Simulation summary

PBE+D3 run on Ge2SiN4 in Cc, -0.5% biaxial strain in the (001) plane finished: effective mass of electrons = 0.30 m0
GGA-PBE run on CsLiSO in P3m1 finished: effective mass of electrons = 0.66 m0
GGA-PBE run on ordered ZnS0.5Se0.5 in R3m, at 1 GPa finished: effective mass of electrons = 0.14 m0
GLLB-SC run on Ca2AsF in P-3m1 finished: effective mass of electrons = 0.34 m0
PBE+D3(BJ) run on B5NP4 in Cm finished: effective mass of electrons = 0.38 m0
r2SCAN+SOC run on Hf3TiO8 in I-42m finished: effective mass of electrons = 3.02 m0
GGA-PBEsol run on barium metatitanate in Pm-3m, fixed BaZrO3 cell finished: effective mass of electrons = 0.65 m0; vs expt.: unstrained BaTiO3 (phase not stated): electron mass 10 m_e (smallest effective mass, slightly oxygen-deficient)
MS2 run on Si2N2O in Cmc21 finished: effective mass of electrons = 0.45 m0
GGA-PBE run on sodium tetrafluoroaurate(III) in I4/mcm (remark: doubtful) finished: effective mass of electrons = 2.53 m0
DFT-LDA run on ordered Sn0.2Si0.8C in R3m finished: effective mass of electrons = 0.40 m0
PBE+D3(BJ) run on SrPbSn2O6 in Amm2 finished: effective mass of electrons = 0.52 m0
revTPSS run on Sc3TaO7 in C2221 finished: effective mass of electrons = 1.41 m0
PBEsol+U run on CuBiS2 in Pnma, ε_biax = +3.6% in the (001) plane, all other strains zero finished: effective mass of electrons = 0.40 m0
GGA-PBE run on ordered Hf0.5Ti0.5I4 in P2 (remark: doubtful) finished: effective mass of electrons = 2.32 m0
r2SCAN meta-GGA run on hematite (diiron trioxide), ε_biax = +4.5% in the (0001) plane, all other strains zero (remark: doubtful: the run may have ended in a false, metastable or unconverged electronic or spin state) finished: effective mass of electrons = 4.34 m0
revPBE run on β-trisilicon tetranitride, +3.6% [1-100] uniaxial strain (remark: doubtful) finished: effective mass of electrons = 0.71 m0; vs expt.: Si3N4 (amorphous): electron mass 0.5 m_e (film, approximate value)
WC run on Mg3SSeTe in P3m1 finished: effective mass of electrons = 0.20 m0
PBE+D3(BJ) run on ordered In0.25Ga0.75Se0.5S0.5 in P3m1 finished: effective mass of electrons = 0.14 m0
GFN1-xTB (tight binding) run on ordered MoS0.25Se1.75 in Cm, at 1 GPa finished: effective mass of electrons = 0.93 m0
GFN1-xTB (tight binding) run on ordered Ge0.5Si2.5N4 in Pm, -1.5% (001) biaxial strain finished: effective mass of electrons = 0.83 m0
rVV10 run on cobaltous chloride in P-3m1 (remark: doubtful) finished: effective mass of electrons = 4.77 m0
r2SCAN meta-GGA run on Al3P2As in I-4m2 (remark: doubtful) finished: effective mass of electrons = 0.33 m0
r2SCAN meta-GGA run on cubic aluminum monophosphide, -0.8% (001) biaxial strain finished: effective mass of electrons = 0.32 m0
rVV10 run on ordered Ga0.5Al0.5BN2 in Pmm2 finished: effective mass of electrons = 0.49 m0
GGA-PBEsol run on HfSiC2 in P63mc, +0.8% (0001) biaxial strain finished: effective mass of electrons = 0.31 m0
GGA-PBEsol run on Sr2TiMnO6 in Fm-3m (remark: not the ground state; doubtful) finished: effective mass of electrons = 0.53 m0
GGA-PBEsol run on Ca3VO4 in Pm-3m (remark: doubtful) finished: effective mass of electrons = 1.59 m0
r2SCAN+D3(BJ) run on LaYAl2O6 in I-42m, +2% (100) biaxial strain finished: effective mass of electrons = 0.64 m0
GGA-PBEsol run on ilmenite-type lithium metatantalate (remark: doubtful) finished: effective mass of electrons = 2.69 m0
GGA-PBEsol run on ordered Ba0.5Sr0.5TiO3 in Fm-3m finished: effective mass of electrons = 0.56 m0
DFT-LDA run on InAlO3 in R3 finished: effective mass of electrons = 0.28 m0
GGA-PBEsol run on ordered AlP0.5Sb0.5 in R3m, at 2 GPa finished: effective mass of electrons = 0.33 m0